DFT results

Crystal & Space group & Case & Functional & Result \\
\hline
BiSbSTe$_{2}$ & R3m, No. 160 & isolated sheet, 2L & PBE+D3(BJ) & average nearest-neighbor distance ⟨d$_{NN}$⟩ 2.963 Å; thickness between the outermost atoms 16.70 Å; mean layer spacing 9.753 Å \\
InGaP2 & P3m1 & (11-20) surface, 6.0 Å film & PBEsol & average nearest-neighbor distance ⟨d$_{NN}$⟩ 2.380 Å; geometric slab thickness excluding atomic radii 4.548 Å; minimum nearest-neighbour distance 2.303 Å \\